Calculated properties

We ran r²SCAN + transition-state theory on H at an interstitial site in amorphous In-Sn-Zn oxide (In:Sn:Zn = 4:1:1 at. ratio) (150-atom sample no. 4) (remark: a learned potential made the glass; the activation energy is too high, to judge by measurements on In-Ga-Zn oxides) and found that its Ea of defect diffusion in charge state +1, 100–400 °C is 1.18 eV and its common logarithm of the pre-exponential diffusion constant D₀ in cm² s⁻¹, charge state +1, 100 to 400 °C is -1.0.